According to MACE-MPA-0 (machine-learned potential), AuMg₂Rh (110) [No. 123] (9.1 Å thick) has a surface energy of 1.05 J/m2.

According to DFT-PBEsol, ordered La₂AsTe₀.₅S₀.₅ (110) [No. 74] (12.2 Å thick) has a work function of 2.92 eV.

According to TASK, AuCu₂Zn (110) [No. 25] (10.8 Å thick) has a density of states within about 0.2 eV of the Fermi level of 0.304 states/eV per atom.

According to DFT-PBEsol, L12 Ir₃Ti (311) [No. 221] (4.6 Å thick) has a work function of 4.63 eV.

According to DFT-r2SCAN, B substituting for N in Ti3InN [R-3m] (1 in 7) has a lattice constant a of 5.939 Å, a lattice constant c of 7.272 Å, a mean distance from the doped site to its 6 nearest neighbours of 2.161 Å and a change in volume per atom of 1.214 %.

At the DFT-r2SCAN level, Ag₂BaPd (11-20) [No. 166] (4.6 Å thick) shows a work function of 2.62 eV.

At the DFT-HSE06 level, Co₅Pt₂ (001) [No. 12] (17.1 Å thick) shows a work function of 4.41 eV.

According to rVV10, HfIn₂Se₃ [No. 11] has a lowest optical phonon at the zone centre (negative if imaginary) of 34.90 cm⁻¹.

At the DFT-PBEsol level, ordered Sr₂NiPt₃Si₃.₅Ge₀.₅ [No. 121] shows a volume of 17.7 Å³/atom.

According to MACE-MPA-0 (machine-learned potential), the (10-10) surface of Ba2Al [P-62m] (22.7 Å film) has a surface energy of 0.35 J/m2.

According to HSE03, Nb₆Zn₇ [No. 166] has a density of states within about 0.4 eV of the Fermi level of 0.506 states/eV per atom.

At the DFT-PBEsol level, Mg substituting for Ga (next to 4 As) in GaAlAsSb [R3m] (1 in 8) shows a substitution energy of -0.12 eV.

According to DFT-HSE06, ordered In₀.₂₅Al₀.₇₅P₀.₅Sb₀.₅ (11-20) [No. 156] (10.4 Å thick) has an electron affinity of 3.75 eV.

At the DFT-HSE06 level, a neutral Zn-on-Cd antisite defect (site 1 of 2) in Cd₂MgO₇Zn₄ [No. 8] (42-atom simulation cell, with respect to the elemental phases) (remark: doubtful: it includes the strain energy of another functional's geometry) shows a formation energy of -0.94 eV.

At the DFT-HSE06 level, a neutral Zn-on-Mg antisite defect (site 1 of 2) in ordered Mg₀.₂₅Cd₀.₁₂₅Zn₀.₆₂₅O [No. 156] (supercell of 48 atoms) shows a theoretical widest gap near the Fermi level of 1.794 eV and a theoretical gap between filled and empty levels of 1.794 eV.

At the DFT-HSE06 level, a neutral missing Cu atom in CuNb₂Sn [No. 123] (supercell of 32 atoms) shows a density of states within about 0.4 eV of the Fermi level of 0.396 states/eV per atom.

At the DFT (LDA) level, a neutral missing S atom in CuIn₂MnS₄ [No. 121] (32-atom simulation cell, with respect to the elemental phases) (remark: doubtful: it includes the strain energy of another functional's geometry) shows a formation energy of 2.04 eV.

At the DFT-PBEsol level, GeRhTi (11-20) [No. 194] (8.6 Å thick) shows a density of states within about 0.2 eV of the Fermi level of 0.828 states/eV per atom.

According to DFT (LDA), ordered Mg₀.₈Zn₀.₂S₀.₂Se₀.₈ [No. 1] has a volume of 24.5 Å³/atom.

At the DFT-PBEsol level, V substituting for Co in C15 NbCo2 [Fd-3m] (1 in 16) shows a refractive index at 589 nm of 3.088 and a refractive index at 193 nm of 0.980.

According to optB88-vdW, Cs4CuAgAs2 [C2/m] has an electron effective mass of 0.32 m_e.

According to DFT-HSE06, Co₄Pt (110) [No. 87] (4.0 Å thick) has a theoretical band gap of 0.00 eV.

At the DFT-r2SCAN level, Hf₅NbRu₆ (001) [No. 71] (13.6 Å thick) shows a surface energy of 2.28 J/m2.

According to AM05, Hf₃Se (010) [No. 63] (10.2 Å thick) has a work function of 3.25 eV.

At the r2SCAN-L level, PbZnSe2 [P63mc] (remark: doubtful: it includes the strain energy of another functional's geometry) shows a formation energy of -0.63 eV/atom.

According to PBE0, Ag₃Sc₃Se₄Te₂ [No. 12] has a theoretical band gap of 1.92 eV.

At the DFT-PBEsol level, ordered In₀.₈Al₀.₂As₀.₂Sb₀.₈ (100) [No. 44] (9.0 Å thick) shows a surface energy of 0.48 J/m2.

At the DFT-PBEsol level, a Hf dopant on a vanadium site in B₂VW₂ [No. 127] (1 of 6 replaced) shows a density of states within about 0.4 eV of the Fermi level of 0.452 states/eV per atom.

At the BEEF-vdW level, the (11-20) surface of MgCd4S2Te3 [R3m] (8.8 Å film) (remark: doubtful: it includes the strain energy of another functional's geometry) shows a surface energy of 0.25 J/m2.

According to WC, Si₅Sn₇ [No. 8] (remark: doubtful: it includes the strain energy of another functional's geometry) has a formation energy of 0.20 eV/atom.

At the DFT-PBEsol level, Zr3SiC [Cmcm] shows a formation energy of -0.88 eV/atom.

At the DFT-r2SCAN level, W4B3 [C2/m] shows a lattice constant a of 11.34 Å, a lattice constant b of 3.087 Å, a lattice constant c of 4.686 Å, a density of 15.84 g/cm³, a mean distance to the nearest neighbour of 2.057 Å and a β of the conventional cell of 100.9 °.